Calculated properties

Q: What does r²SCAN give for a V_Si^0 center (site 6 of 12) in triclinic GeSi12C3 in P1 (supercell size: 32 atoms, reference: pure elements)?
A: The defect formation energy is 1.84 eV.

Task: estimate the vdW-DF-C09 result for a Ni_Ir center in tetragonal Sr2CaLaIr in P4/mmm (substitution level 1/6) (remark: doubtful: it includes the strain energy of another functional's geometry).
Answer: ΔE_sub 1.10 eV

Task: estimate the TPSSh result for MgAg2SnTe4 in I-42m.
Answer: calculated width of the largest electronic gap close to EF 0.761 eV and calculated energy gap between occupied and unoccupied states 0.761 eV

Task: estimate the SevenNet-l3i5 (machine-learned potential) result for cubic MgYCo4 in F-43m.
Answer: ΔEf -0.16 eV atom⁻¹

Task: estimate the HSE result for a (001) film of Mg5TiIr6 (about 13 Å thick ({110} on the underlying cubic axes), with In for the outermost Mg).
Answer: WF 4.21 eV

Task: estimate the DFT-LDA result for the (1 0 0) facet of tetragonal AgCd2AlO4 in I-42m (slab thickness = 10.1 Å).
Answer: valence band maximum below the vacuum level 6.78 eV

Q: What does r2SCAN+SOC give for a V_N^0 center (next to 1 Ti and 5 Zr) in orthorhombic ordered Zr0.75Ti0.25N in Cmmm (32-atom supercell)?
A: The DOS within ~0.4 eV of EF is 0.368 states/eV per atom.

Q: What does r²SCAN give for the (11-20) facet of Ti2GaC MAX phase in P63/mmc (slab thickness = 6.1 Å)?
A: The WF is 3.14 eV.